DFT results

| crystal | space group | case | method | remark | orientationally averaged effective hole mass (harmonic average) [mₑ] |
|---|---|---|---|---|---|
| BaSrTi₂O₆ | #99 | - | DFT (r2SCAN) | - | 1.282 |
| BN | #187 | -3% (0001) biaxial strain | GLLB-SC | doubtful | 1.101 |
| CdZnSSe | #156 | +1.5% (0001) biaxial strain | PBEsol+D3(BJ) | - | 0.288 |
| WMoSe4 | P-6m2 | - | rev-vdW-DF2 | doubtful | 0.956 |